Crystal; System; Method; Remark; Quadrupole coupling C_Q of ¹⁷O [MHz]
amorphous InGaZnO4 quenched at 3 K/ps; "O atom (bonded to 2 In, 1 Ga and 1 Zn; 3.91 Å from the defect) at interstitial H (charge -1; as H on metal; nearest metals Zn at 1.6 Å, Ga at 2.0 Å, Zn at 2.2 Å, Zn at 2.8 Å and Ga at 2.9 Å)"; LAK on r²SCAN geometries; "such values missed their lab check; a learned potential made the glass; usually not the lowest form at this charge"; 2.57